Simulation summary

At the G0W0 from r²SCAN level, Pd5InSe (P4/mmm) shows a lifetime of electrons at 2 eV by G0W0 of 7.5 fs, an inelastic mean free path of electrons at 2 eV by G0W0 of 4.9 nm, an inelastic mean free path of electrons at 5 eV by G0W0 of 1.7 nm, a lifetime of holes at 2 eV by G0W0 of 7.9 fs and an inelastic mean free path of holes at 2 eV by G0W0 of 1.5 nm.
According to G0W0 from r²SCAN, monoclinic CsPt$_{2}$Bi$_{2}$ (C2/m) has a lifetime of electrons at 2 eV by G0W0 of 5.3 fs, an inelastic mean free path of electrons at 2 eV by G0W0 of 2.8 nm, an inelastic mean free path of electrons at 5 eV by G0W0 of 1.58 nm, a lifetime of holes at 2 eV by G0W0 of 7.4 fs and an inelastic mean free path of holes at 2 eV by G0W0 of 1.7 nm.
According to G0W0 from r²SCAN, tetragonal Pd$_{8}$Te (I4/mmm) has a lifetime of electrons at 2 eV by G0W0 of 6.7 fs, an inelastic mean free path of electrons at 2 eV by G0W0 of 4.9 nm, an inelastic mean free path of electrons at 5 eV by G0W0 of 1.6 nm, a lifetime of holes at 2 eV by G0W0 of 2.0 fs and an inelastic mean free path of holes at 2 eV by G0W0 of 0.4 nm.
According to G0W0 from r²SCAN, tetragonal HgSn$_{2}$Bi$_{2}$ (I4/mmm) has a lifetime of electrons at 2 eV by G0W0 of 10.8 fs, an inelastic mean free path of electrons at 2 eV by G0W0 of 6.5 nm, an inelastic mean free path of electrons at 5 eV by G0W0 of 1.29 nm, a lifetime of holes at 2 eV by G0W0 of 10.4 fs and an inelastic mean free path of holes at 2 eV by G0W0 of 5.7 nm.
At the G0W0 from r²SCAN level, orthorhombic CaIrSn (Pnma) shows a lifetime of electrons at 2 eV by G0W0 of 4.9 fs, an inelastic mean free path of electrons at 2 eV by G0W0 of 2.5 nm, an inelastic mean free path of electrons at 5 eV by G0W0 of 0.6 nm, a lifetime of holes at 2 eV by G0W0 of 5.1 fs and an inelastic mean free path of holes at 2 eV by G0W0 of 0.48 nm.
At the G0W0 from r²SCAN level, tetragonal BaAg$_{6}$Ge$_{2}$ (P4/mmm) shows a lifetime of electrons at 2 eV by G0W0 of 10.6 fs, an inelastic mean free path of electrons at 2 eV by G0W0 of 8.1 nm, an inelastic mean free path of electrons at 5 eV by G0W0 of 2.0 nm, a lifetime of holes at 2 eV by G0W0 of 5.7 fs and an inelastic mean free path of holes at 2 eV by G0W0 of 3.4 nm.
At the G0W0 from r²SCAN level, rhombohedral Y$_{4}$SbSe$_{3}$ (R$\bar{3}$m) (start: r²SCAN) shows a lifetime of electrons at 2 eV by G0W0 of 4.6 fs, an inelastic mean free path of electrons at 2 eV by G0W0 of 2.09 nm, a lifetime of holes at 2 eV by G0W0 of 11.1 fs, an inelastic mean free path of holes at 2 eV by G0W0 of 4.5 nm and an inelastic mean free path of electrons at 5 eV by G0W0 of 0.7 nm.
According to G0W0 from r²SCAN, Ni3In2S2 (R-3m) has a lifetime of electrons at 2 eV by G0W0 of 5.2 fs, an inelastic mean free path of electrons at 2 eV by G0W0 of 2.9 nm, an inelastic mean free path of electrons at 5 eV by G0W0 of 1.17 nm, a lifetime of holes at 2 eV by G0W0 of 3.4 fs and an inelastic mean free path of holes at 2 eV by G0W0 of 0.3 nm.
At the G0W0 from r²SCAN level, La3Bi2Se (Immm) (start: r²SCAN) shows a lifetime of electrons at 2 eV by G0W0 of 4.3 fs, an inelastic mean free path of electrons at 2 eV by G0W0 of 0.3 nm, a lifetime of holes at 2 eV by G0W0 of 8.4 fs, an inelastic mean free path of holes at 2 eV by G0W0 of 2.31 nm and an inelastic mean free path of electrons at 5 eV by G0W0 of 0.5 nm.
According to G0W0 from r²SCAN, orthorhombic Y$_{4}$GeTe$_{3}$ (Cmmm) has a lifetime of electrons at 2 eV by G0W0 of 4.6 fs, an inelastic mean free path of electrons at 2 eV by G0W0 of 1.6 nm, an inelastic mean free path of electrons at 5 eV by G0W0 of 0.7 nm, a lifetime of holes at 2 eV by G0W0 of 6.8 fs and an inelastic mean free path of holes at 2 eV by G0W0 of 1.62 nm.
At the G0W0 from r²SCAN level, cubic Ni$_{2}$ZnAl (Fm$\bar{3}$m) shows a lifetime of electrons at 2 eV by G0W0 of 6.0 fs, an inelastic mean free path of electrons at 2 eV by G0W0 of 7.7 nm, an inelastic mean free path of electrons at 5 eV by G0W0 of 3.3 nm, a lifetime of holes at 2 eV by G0W0 of 3.2 fs and an inelastic mean free path of holes at 2 eV by G0W0 of 0.4 nm.
According to G0W0 from r²SCAN, tetragonal Mg$_{3}$Ag$_{2}$ (I4/mmm) has a lifetime of electrons at 2 eV by G0W0 of 11.8 fs, an inelastic mean free path of electrons at 2 eV by G0W0 of 12.9 nm, an inelastic mean free path of electrons at 5 eV by G0W0 of 2.89 nm, a lifetime of holes at 2 eV by G0W0 of 7.7 fs and an inelastic mean free path of holes at 2 eV by G0W0 of 9.0 nm.